LDA predicts that CrCS [Pmn21] has a mean density of states in a window of roughly ±0.2 eV centred on E$_{F}$ of 0.640 states/eV per atom. LDA gives AuAlTeSe [P4/nmm] (-1.5% biaxial strain in the (001) plane) a mean density of states in a window of roughly ±0.2 eV centred on E$_{F}$ of 0.228 states/eV per atom. r2SCAN predicts that arsenolamprite (arsenic) has a mean density of states in a window of roughly ±0.2 eV centred on E$_{F}$ of 0.056 states/eV per atom. PBEsol gives Cd2SSe [R-3m] (remark: doubtful) a mean density of states in a window of roughly ±0.2 eV centred on E$_{F}$ of 0.124 states/eV per atom.